Calculated properties

DD-RSH-CAM predicts that interstitial Ag (Ag<sub>i</sub>) in rhombohedral barium metatitanate (remark: a lower state may be missing; this method missed its lab check on levels) has a 300 K emission peak width (FWHM) for capture of a CBM electron by the +2 charge state of 0.76 eV.
HSE predicts that K on Al's site in Ga3AlP4 in P-43m (an ordered alloy) has a 300 K emission peak width (FWHM) for capture of a VBM hole by the -2 charge state of 0.24 eV.